Simulation summary

r2SCAN meta-GGA run on GeSiSO3 in P1 finished: D_calc = 2.911 g/cm^3, mean NN distance = 1.728 Å, lattice parameter a = 4.895 Å, lattice parameter b = 5.080 Å, c = 5.390 Å, average distance between O and its 2 nearest neighbours = 1.690 Å
GGA-PBEsol run on Ca4SbAsSe in P3m1 (remark: doubtful) finished: mean clamped-ion dielectric constant = 7.428
GGA-PBE run on (010)-oriented RbRu2Ge2 surface in Fddd, d_slab = 8.0 Å finished: average DOS within approximately ±0.2 eV of the Fermi level = 0.691 states/eV per atom
PET-MAD-S 1.6+D3(BJ) (machine-learned potential) run on ordered Al0.25In0.75P0.5As0.25Sb0.25 in Pmm2 finished: formation energy = -0.3 eV/atom
optB88-vdW run on NbW2MoS8 in P-6m2, Sb on the S site (SbS) (site 4 of 4), Sb doping level: 3.12% finished: average DOS within approximately ±0.4 eV of the Fermi level = 0.181 states/eV per atom
PET-OMat-S (machine-learned potential) run on TaRuN in P4/nmm (remark: without LO-TO splitting) finished: highest optical phonon frequency at Γ = 578 1/cm
GGA-PBEsol run on Na2IrO3 in C2/m, Al substituting for Ir, 25% Al finished: lattice parameter a = 5.382 Å, lattice parameter b = 9.325 Å, c = 5.599 Å, ⟨d⟩ from the doped site to its 6 NNs = 1.966 Å, atomic volume change ΔΩ/Ω0 = -2.320 %
GGA-PBE run on (11-20)-oriented ordered Ta0.5Nb0.5C surface in P-6m2, d_slab = 9.1 Å finished: work function = 3.9 eV
GGA-PBE run on ferruccite (sodium tetrafluoroborate) in Cmcm, (001)-oriented surface, d_slab = 13.8 Å finished: surface energy = 0.1 J/m²
GGA-PBEsol run on (100)-oriented RuPdGeSi surface in P2_1, d_slab = 14.4 Å finished: average DOS within approximately ±0.2 eV of the Fermi level = 0.315 states/eV per atom
PBE+D3(BJ) run on PtSSe in P3m1, Bi on the Pt site (BiPt) (next to 6 Se), 1/8 substitution finished: substitutional energy = 1.2 eV
GGA-PBE run on Ba2ZnSb2 in C2/c, Au on the Zn site (AuZn), 1/6 substitution (remark: doubtful: it includes the strain energy of another functional's geometry) finished: substitutional energy = 0.3 eV